We ran DFT (PBEsol) on Mg2Zn2STe3 [Pm, #6] (-0.8% biaxial strain in the (001) plane) and found that its calculated smallest direct gap is 0.509 eV.
When AlP (F-43m) is measured, the zone-centre TO phonon is 439.4 cm⁻¹ (zincblende, single crystal). When B3 aluminum phosphide is calculated with PBE+D3 (remark: without LO-TO splitting), the top optical phonon is 436 cm⁻¹.
We ran DFT (PBEsol) on HfSn3O8 [Cm, #8] and found that its energy of formation is -2.11 eV per atom.
We ran PBE+D3(BJ) on SbSI (antimony sulfoiodide) [Pnma, #62] (+3% shear strain between [010] and [100]) and found that its hole mass (harmonic mean over directions) is 0.483 m_e, its energy relative to the unstrained cell is 0.889 meV/atom and its shear stress is 0.332 GPa.